With r2SCAN+rVV10, we obtain for a shorted capacitor of polar (Pca21) Hf0.5Zr0.5O2 (111) between Rh(111) electrodes (6 cation planes thick, ordered alloy, fcc Rh strained to fit the film, abrupt single-domain model, polarization counted from cubic fluorite, with 1/2 O removed for each outermost cation at its top interface, polarized toward the top interface) (remark: not checked against measurements) a normalized out-of-plane polarization P/P_bulk in the middle of the film of 96 %.
Calculations on a shorted capacitor of polar (Pca21) HfO2 (001) between Ti-ended TiN(111) electrodes (8 cation planes thick, rock-salt TiN strained to fit the film, abrupt single-domain model, polarization counted from cubic fluorite, with 1/2 O added and 1/2 H added for each outermost cation at its top interface, polarized toward the top interface) with r2SCAN+rVV10 (remark: not checked against measurements) yield a normalized out-of-plane polarization P/P_bulk in the middle of the film of 99 %.